DFT results

Formula & Space group & System & Method & Remark & Substitution energy [eV] \\
\hline
CuBS₂ & No. 122 & Sn incorporated on the B sublattice (SnB), 1 in 8 & PBEsol+D3(BJ) & doubtful: it includes the strain energy of another functional's geometry & 2.4 \\
AlCu₄CoRu₂ & No. 160 & Pd incorporated on the Ru sublattice (PdRu) (next to 3 Al, 1 Co, 7 Cu and 3 Ru), 1 in 8 & GGA-PBEsol & - & -1.1 \\
double perovskite La₂MgGeO₆ & - & Ta incorporated on the La sublattice (TaLa), 1 in 6 & MACE-MPA-0 (machine-learned potential) & - & 3.6 \\
Pt7Cu & Fm-3m & Mg substituting for Cu, 1 in 4 & HSE & doubtful & -2.3 \\
Zn2InPN4 & Pmn21 & Zr substituting for In, 1 in 4 & SOGGA & doubtful: it includes the strain energy of another functional's geometry & -1.8 \\
Y₂BaS₃ & No. 164 & Sc incorporated on the Y sublattice (ScY), 1 in 8 & GGA-PBEsol & - & 0.5 \\
Zr₂Al₄C₅ & No. 12 & Hg incorporated on the Al sublattice (HgAl) (site 1 of 2), 1 in 12 & SG4 & - & 5.1 \\
tetragonal SiS2 & I-42d & Ni substituting for Si, 1 in 8 & GGA-PBEsol & - & 3.0 \\